Calculated properties

Q: What does PBEsol give for monoclinic (P21/c) Hf0.25Zr0.75O2 with Ce on 6.25% of the cation sites (stress-free, one quasi-random Zr23Hf7Ce2O64 cell)?
A: The min(a$_{pc}$, b$_{pc}$, c$_{pc}$) is 5.150 Å, the intermediate axis length of the pseudocubic unit cell is 5.221 Å and the longest pseudocubic lattice constant is 5.315 Å.

Q: What does PBEsol give for P21/c HfO$_{2}$ with 9.38% of the cations replaced by Ba, charge-balanced by O vacancies at 4.69% site concentration (fully relaxed, single Hf$_{29}$Ba$_{3}$O$_{61}$ SQS) (remark: not checked against measurements)?
A: The min(a$_{pc}$, b$_{pc}$, c$_{pc}$) is 5.118 Å, the intermediate axis length of the pseudocubic unit cell is 5.225 Å and the longest pseudocubic lattice constant is 5.328 Å.

Task: estimate the LDA result for Sn-doped m-HfO$_{2}$ (P21/c), 6.25 cat% Sn (in-plane cell vectors of the polar phase's (111) plane scaled by 0% biaxial strain, own orientation of lowest energy, one special quasi-random Hf$_{30}$Sn$_{2}$O$_{64}$ cell) (remark: not checked against measurements; the monoclinic phase is strongly distorted).
Answer: min(a$_{pc}$, b$_{pc}$, c$_{pc}$) 5.007 Å, intermediate axis length of the pseudocubic unit cell 5.122 Å and longest pseudocubic lattice constant 5.338 Å

Q: What does PBEsol give for the tetragonal (P42/nmc) phase of HfO$_{2}$ doped with Sc on 6.25% of cation sites, with 1.56% of the O sites vacant for charge compensation (in-plane cell vectors of the polar phase's (001) plane scaled by -1% biaxial strain, own orientation of lowest energy, one special quasi-random Hf$_{30}$Sc$_{2}$O$_{63}$ cell) (remark: not checked against measurements)?
A: The min(a$_{pc}$, b$_{pc}$, c$_{pc}$) is 4.967 Å, the intermediate axis length of the pseudocubic unit cell is 5.062 Å and the longest pseudocubic lattice constant is 5.169 Å.

Task: estimate the LDA result for Sn-doped m-Hf$_{0.5}$Zr$_{0.5}$O$_{2}$ (P21/c), 6.25 cat% Sn (in-plane cell vectors of the polar phase's (001) plane scaled by 0% biaxial strain, own orientation of lowest energy, one special quasi-random Hf$_{15}$Zr$_{15}$Sn$_{2}$O$_{64}$ cell) (remark: not checked against measurements).
Answer: min(a$_{pc}$, b$_{pc}$, c$_{pc}$) 4.996 Å, intermediate axis length of the pseudocubic unit cell 5.201 Å and longest pseudocubic lattice constant 5.219 Å

Q: What does LDA give for P21/c HfO$_{2}$ with 6.25% of the cations replaced by Mg, charge-balanced by O vacancies at 3.12% site concentration (fully relaxed, single Hf$_{30}$Mg$_{2}$O$_{62}$ SQS) (remark: not checked against measurements)?
A: The min(a$_{pc}$, b$_{pc}$, c$_{pc}$) is 5.059 Å, the intermediate axis length of the pseudocubic unit cell is 5.108 Å and the longest pseudocubic lattice constant is 5.222 Å.

Task: estimate the LDA result for tetragonal (P42/nmc) HfO2 with Al on 6.25% of the cation sites and Nb on 6.25% of the cation sites (clamped to the polar phase's (001) plane at +2% biaxial strain, in its own lowest orientation, one quasi-random Hf28Al2Nb2O64 cell) (remark: not checked against measurements; the tetragonal cell is distorted, and is tetragonal only on average).
Answer: min(a$_{pc}$, b$_{pc}$, c$_{pc}$) 4.963 Å, intermediate axis length of the pseudocubic unit cell 5.040 Å and longest pseudocubic lattice constant 5.282 Å

Task: estimate the r2SCAN result for tetragonal (P42/nmc) ZrO2 with Ge on 6.25% of the cation sites (clamped to the polar phase's (111) plane at +2% biaxial strain, in its own lowest orientation, one quasi-random Zr30Ge2O64 cell) (remark: not checked against measurements; the tetragonal cell is distorted, and is tetragonal only on average).
Answer: min(a$_{pc}$, b$_{pc}$, c$_{pc}$) 5.099 Å, intermediate axis length of the pseudocubic unit cell 5.134 Å and longest pseudocubic lattice constant 5.270 Å

Task: estimate the LDA result for tetragonal (P42/nmc) Hf0.5Zr0.5O2 with Ca on 6.25% of the cation sites and compensating vacancies on 3.12% of the O sites (clamped to the polar phase's (001) plane at +2% biaxial strain, in its own lowest orientation, one quasi-random Hf15Zr15Ca2O62 cell) (remark: not checked against measurements; the tetragonal cell is distorted, and is tetragonal only on average).
Answer: min(a$_{pc}$, b$_{pc}$, c$_{pc}$) 4.984 Å, intermediate axis length of the pseudocubic unit cell 5.102 Å and longest pseudocubic lattice constant 5.305 Å

Q: What does PBEsol give for antipolar o-ZrO$_{2}$ (Pbca) with Ge substituted at 3.12% of the cation sites (fully relaxed, single Zr$_{31}$GeO$_{64}$ SQS) (remark: not checked against measurements)?
A: The min(a$_{pc}$, b$_{pc}$, c$_{pc}$) is 5.018 Å, the intermediate axis length of the pseudocubic unit cell is 5.064 Å and the longest pseudocubic lattice constant is 5.234 Å.

Q: What does LDA give for the tetragonal (P42/nmc) phase of HfO$_{2}$ doped with Zn on 9.38% of cation sites, with 4.69% of the O sites vacant for charge compensation (fully relaxed, single Hf$_{29}$Zn$_{3}$O$_{61}$ SQS) (remark: not checked against measurements; the tetragonal cell is distorted, and is tetragonal only on average)?
A: The min(a$_{pc}$, b$_{pc}$, c$_{pc}$) is 5.016 Å, the intermediate axis length of the pseudocubic unit cell is 5.030 Å and the longest pseudocubic lattice constant is 5.047 Å.

Q: What does r2SCAN give for the polar Pca2₁ phase of ZrO$_{2}$ with 6.25 cat.% Ce (in-plane cell vectors of the polar phase's (111) plane scaled by -1% biaxial strain, own orientation of lowest energy, one special quasi-random Zr$_{30}$Ce$_{2}$O$_{64}$ cell) (remark: not checked against measurements)?
A: The min(a$_{pc}$, b$_{pc}$, c$_{pc}$) is 5.085 Å, the intermediate axis length of the pseudocubic unit cell is 5.114 Å and the longest pseudocubic lattice constant is 5.277 Å.

Task: estimate the r2SCAN result for HfO$_{2}$, tetragonal, S.G. P42/nmc, 6.25% of cation sites occupied by Sn (fully relaxed, single Hf$_{30}$Sn$_{2}$O$_{64}$ SQS) (remark: not checked against measurements; the tetragonal cell has distorted in this method).
Answer: min(a$_{pc}$, b$_{pc}$, c$_{pc}$) 5.070 Å, intermediate axis length of the pseudocubic unit cell 5.096 Å and longest pseudocubic lattice constant 5.248 Å

Task: estimate the LDA result for aluminum and yttrium co-doped monoclinic Hf$_{0.5}$Zr$_{0.5}$O$_{2}$ (P21/c) on 3.12% and 3.12% of cation sites respectively, with 1.56% of O sites vacant for charge compensation (fully relaxed, single Hf$_{15}$Zr$_{15}$AlYO$_{63}$ SQS) (remark: not checked against measurements).
Answer: min(a$_{pc}$, b$_{pc}$, c$_{pc}$) 5.078 Å, intermediate axis length of the pseudocubic unit cell 5.151 Å and longest pseudocubic lattice constant 5.221 Å

Task: estimate the r2SCAN result for antipolar o-HfO$_{2}$ (Pbca) with Ti substituted at 6.25% of the cation sites (in-plane cell vectors of the polar phase's (111) plane scaled by +1% biaxial strain, own orientation of lowest energy, one special quasi-random Hf$_{30}$Ti$_{2}$O$_{64}$ cell) (remark: not checked against measurements).
Answer: min(a$_{pc}$, b$_{pc}$, c$_{pc}$) 5.017 Å, intermediate axis length of the pseudocubic unit cell 5.069 Å and longest pseudocubic lattice constant 5.246 Å

Task: estimate the r2SCAN+rVV10 result for antipolar Pbca-HfO$_{2}$ with 12.5% of the host cations replaced by lanthanum and 12.5% by niobium (fully relaxed, single Hf$_{24}$La$_{4}$Nb$_{4}$O$_{64}$ SQS) (remark: not checked against measurements).
Answer: min(a$_{pc}$, b$_{pc}$, c$_{pc}$) 5.063 Å, intermediate axis length of the pseudocubic unit cell 5.117 Å and longest pseudocubic lattice constant 5.265 Å

Task: estimate the r2SCAN+rVV10 result for P21/c Hf$_{0.5}$Zr$_{0.5}$O$_{2}$ with 9.38% of the cations replaced by Mn, charge-balanced by O vacancies at 4.69% site concentration (fully relaxed, single Zr$_{15}$Hf$_{14}$Mn$_{3}$O$_{61}$ SQS) (remark: not checked against measurements).
Answer: min(a$_{pc}$, b$_{pc}$, c$_{pc}$) 5.136 Å, intermediate axis length of the pseudocubic unit cell 5.150 Å and longest pseudocubic lattice constant 5.299 Å

Q: What does PBEsol give for P21/c ZrO$_{2}$ with 3.12% of the cations replaced by Ca, charge-balanced by O vacancies at 1.56% site concentration (in-plane cell vectors of the polar phase's (111) plane scaled by +1% biaxial strain, own orientation of lowest energy, one special quasi-random Zr$_{31}$CaO$_{63}$ cell) (remark: not checked against measurements)?
A: The min(a$_{pc}$, b$_{pc}$, c$_{pc}$) is 4.948 Å, the intermediate axis length of the pseudocubic unit cell is 5.102 Å and the longest pseudocubic lattice constant is 5.316 Å.

Q: What does HSE06 give for tetragonal (P42/nmc) ZrO2 with S on 6.25% of the anion sites (Zr$_{32}$O$_{60}$S$_{4}$ periodic cell, no epitaxial constraint, relaxed lattice) (remark: not checked against measurements; the tetragonal cell is distorted, and is tetragonal only on average)?
A: The min(a$_{pc}$, b$_{pc}$, c$_{pc}$) is 5.164 Å, the intermediate axis length of the pseudocubic unit cell is 5.183 Å and the longest pseudocubic lattice constant is 5.330 Å.

Q: What does LDA give for O-deficient t-HfO$_{2}$ (P42/nmc) with 3.12% of O sites vacant and uncompensated (Hf$_{32}$O$_{62}$ periodic cell, no epitaxial constraint, relaxed lattice) (remark: not checked against measurements)?
A: The min(a$_{pc}$, b$_{pc}$, c$_{pc}$) is 4.996 Å, the intermediate axis length of the pseudocubic unit cell is 4.996 Å and the longest pseudocubic lattice constant is 5.096 Å.

Task: estimate the LDA result for P21/c ZrO$_{2}$ with 12.5% of the cations replaced by Sc, charge-balanced by O vacancies at 3.12% site concentration (fully relaxed, single Zr$_{28}$Sc$_{4}$O$_{62}$ SQS) (remark: not checked against measurements).
Answer: min(a$_{pc}$, b$_{pc}$, c$_{pc}$) 5.102 Å, intermediate axis length of the pseudocubic unit cell 5.152 Å and longest pseudocubic lattice constant 5.241 Å

Task: estimate the r2SCAN+rVV10 result for Hf$_{0.5}$Zr$_{0.5}$O$_{2}$ with the antipolar Pbca structure (in-plane cell vectors of the polar phase's (001) plane scaled by -1% biaxial strain, own orientation of lowest energy, one special quasi-random Hf$_{16}$Zr$_{16}$O$_{64}$ cell) (remark: not checked against measurements).
Answer: min(a$_{pc}$, b$_{pc}$, c$_{pc}$) 4.989 Å, intermediate axis length of the pseudocubic unit cell 5.088 Å and longest pseudocubic lattice constant 5.198 Å

Task: estimate the LDA result for P21/c ZrO$_{2}$ with 6.25% of the cations replaced by Y, charge-balanced by O vacancies at 1.56% site concentration (in-plane cell vectors of the polar phase's (111) plane scaled by +2% biaxial strain, own orientation of lowest energy, one special quasi-random Zr$_{30}$Y$_{2}$O$_{63}$ cell) (remark: not checked against measurements).
Answer: min(a$_{pc}$, b$_{pc}$, c$_{pc}$) 4.951 Å, intermediate axis length of the pseudocubic unit cell 5.092 Å and longest pseudocubic lattice constant 5.304 Å

Task: estimate the LDA result for the antipolar Pbca polymorph of ZrO$_{2}$ co-substituted with yttrium (12.5% of metal sites) and silicon (6.25% of metal sites) and compensated by oxygen vacancies (3.12% of oxygen sites) (fully relaxed, single Zr$_{26}$Y$_{4}$Si$_{2}$O$_{62}$ SQS) (remark: not checked against measurements).
Answer: min(a$_{pc}$, b$_{pc}$, c$_{pc}$) 5.027 Å, intermediate axis length of the pseudocubic unit cell 5.070 Å and longest pseudocubic lattice constant 5.190 Å